Computed values

- B2 AlPd in Pm-3m, No. 221, Sn replacing Pd (Sn_Pd), 12.5% Sn doping: PBEsol DOS near EF (about ±0.4 eV) 0.241 states/eV per atom
- GaAu5Sr in I-4m2, No. 119, (100) face, thickness t = 7.1 Å: PBEsol DOS near EF (about ±0.2 eV) 0.290 states/eV per atom